Simulation summary

α-cristobalite SiO2(101) surface with 4.9 OCH3 groups per nm², etch step (*O)3Si(OCH3) + HF(g) → (*O)3SiF + CH3OH(g) (HF replacing OCH3), 1.63 nm² supercell
functional: HSE06-D3(BJ)//r2SCAN+rVV10
remark: r2SCAN+rVV10 missed its lab check on barriers
activation barrier (from the adsorbed state): 1.26 eV
transition-state energy (relative to the separated reactants): 0.81 eV
reverse barrier (from the adsorbed products): 1.43 eV

(CH3)2NNH2(a) → N(CH3)2(a) + NH2(a) on Ir(111) precovered with 7.8 × 10¹⁴ NH/cm², 1.03 nm² surface supercell
functional: harmonic transition-state theory on r2SCAN+rVV10//rev-vdW-DF2
remark: the same calculation in rev-vdW-DF2 missed its lab check on clean surfaces' barriers; the layer has a lower arrangement that the search missed; may be too fast, as any rise to the separated fragments isn't counted
log10 of the forward rate constant in s⁻¹ (200 °C): 6.0
log10 of the forward rate constant in s⁻¹ (300 °C): 6.8
log10 of the forward rate constant in s⁻¹ (400 °C): 7.4

AlN, P_i, charge state +5, free-carrier scattering neglected, defect concentration 1 × 10²⁰ cm⁻³, directionally averaged
functional: r2SCAN + T-matrix and Boltzmann transport
remark: this method missed its lab check on dopants that give free carriers; the defect's scattering is probably a little low; its structure depends on the supercell's size
lattice thermal conductivity at 200 K: 209 W/(m K)
lattice thermal conductivity at 400 K: 100 W/(m K)
lattice thermal conductivity at 600 K: 71.5 W/(m K)

near-interface oxygen vacancy in the a-Al2O3/SnO(001) stack, distance to interface 2 = 0.8 Å, in a-Al2O3, Al coordination number 2
functional: r2SCAN+rVV10
remark: one site in one model; includes a wider rearrangement of the stack; not converged with the cell's size; a lower structure may be missing; the same calculation in HSE06 missed its lab check
effective correlation energy U (charge +1): -0.37 eV

AlSb in #216, (111)[1-10] shear loading, all other σij = 0
functional: r2SCAN meta-GGA
stiffness of the softest long-wavelength acoustic wave (at 28% shear strain): 2.6 GPa

NbC in #225, bound N–vacancy pair, with the vacancy on the C site,, N adjacent to 6 Nb, relative to the defect-free crystal and gas-phase N2, pure C as reservoir for the removed C
functional: r2SCAN meta-GGA
remark: not checked against measurements; the defect's cell may have distorted, which slightly raises its energy
solution energy (without zero-point energy): -1.00 eV
solution energy (with zero-point energy): -1.00 eV

WO3 (amorphous), reaction W-O + H2S → W-SH + H-O of one molecule with one W-O bond, one representative site, d(W–O) = 1.81 Å, ∠W–O–W = 124°, attacked W bound to 4 O, leaving O to 2 W
functional: PBE0-D3(BJ) on r2SCAN+rVV10 geometries
remark: the same calculation in r2SCAN+rVV10 missed its lab check on reaction energies; a learned potential made the glass; its cells are open ones, with large voids; the search is unsure in glasses with a metal; the attacked bond doesn't fully break
reaction energy (from the free gas and the empty glass, negative if favourable): 0.18 eV

W2C in #162, Cr dissolved, chemical potentials bounded by the elemental phases or spontaneous vacancy formation, competing compounds not considered
functional: optB86b-vdW on r2SCAN geometries
remark: the same calculation in r2SCAN missed its lab check
equilibrium activation energy of diffusion by W vacancies, from its most stable site (W-rich): 3.99 eV
equilibrium activation energy of diffusion by W vacancies, from its most stable site (C-rich): 3.91 eV